Computed values

Compound, Space group, Case, Functional, Remark, Result
Hf2CuLaN4, "Cmcm, orthorhombic", "substitutional Sr impurity at the La site (Sr_La), 1-in-6 replacement", PBEsol, -, substitutional energy 1.72 eV
La2Ag4AlCdIn2, P4mm, -, revTPSS, -, "near-Fermi-level density of states (DOS, window half-width ≈ 0.4 eV) 0.679 states/eV per atom"
RuWTa4, "P4/mmm, tetragonal", -, PBEsol, -, lowest optical phonon frequency at Γ (imaginary shown as negative) 74.44 cm^-1
LuHCl, -, "substitutional F impurity at the H site (F_H) in a sheet, 1-in-8 replacement", r2SCAN, -, "a 3.655 angstrom; out-of-plane distance between the outermost atoms 6.035 angstrom; ⟨dNN⟩ (dopant site, 4-fold coordination) 2.234 angstrom; relative change in area per atom 1.655 %"
In5CoDy, "P4/mmm, tetragonal", "substitutional Mg impurity at the In site (Mg_In) (12-fold site), 1-in-20 replacement", r2SCAN+SOC, -, "near-Fermi-level density of states (DOS, window half-width ≈ 0.4 eV) 0.758 states/eV per atom; net spin magnetisation per cell 18.61 μ_B; largest single-site spin moment (m_max) 4.535 μ_B; largest orbital moment magnitude on any atom 0.868 μ_B"
kieserite-type H2MnSeO5, -, "substitutional Bi impurity at the Mn site (Bi_Mn), 1-in-4 replacement", r2SCAN, not the ground state, "a 7.302 angstrom; unit cell dimension b 8.193 angstrom; lattice constant c 8.177 angstrom; ⟨dNN⟩ (dopant site, 6-fold coordination) 2.618 angstrom; relative variation of the volume per atom 7.905 %"
Ir2NbTiY, "I-4m2, tetragonal", "substitutional Ni impurity at the Ir site (Ni_Ir), 1-in-10 replacement", r2SCAN, -, "near-Fermi-level density of states (DOS, window half-width ≈ 0.4 eV) 0.644 states/eV per atom"
RuBa2N2, "I4/mmm, tetragonal", -, PBEsol+DMFT, -, long-time d-shell moment in the paramagnet (maximum over sites) 0.012 μ_B; maximum equal-time d-shell moment 1.330 μ_B
La2YGaN, P4/mmm, "neutral N vacancy, 30-atom cell", HSE06, -, "near-Fermi-level density of states (DOS, window half-width ≈ 0.4 eV) 0.471 states/eV per atom"
NiVTa4, "Amm2, orthorhombic", -, r2SCAN, -, "near-Fermi-level density of states (DOS, window half-width ≈ 0.4 eV) 1.045 states/eV per atom; ΔH_mix relative to V5Ni (Cmmm) and Ta5Ni (Cmmm) 1.888 meV per atom"
SnTiS2Se2, "Imm2, orthorhombic", "(110) surface plane, 15.3 Å thick film", PBEsol, -, electron affinity 5.55 eV
SnAu2U, "R-3m, rhombohedral", -, LDA, -, "near-Fermi-level density of states (DOS, window half-width ≈ 0.4 eV) 1.877 states/eV per atom; largest single-site spin moment (m_max) 1.917 μ_B"
Zr2Lu2O7, "C2/m, monoclinic", "(110) surface plane, 10.9 Å thick film", PBEsol, -, electron affinity 3.11 eV
SrH4N2, I41/amd, "(001) surface, 13.6 Å film", HSE06, -, surface formation energy 0.36 J/m²
Sc2NiAl8, P4/mmm, -, HSE06, -, "near-Fermi-level density of states (DOS, window half-width ≈ 0.4 eV) 0.266 states/eV per atom"
Ga8AsP3Sb4, "C2/m, monoclinic", -, MACE-MPA-0 (machine-learned potential), -, cell volume per atom 20.6 Å3/atom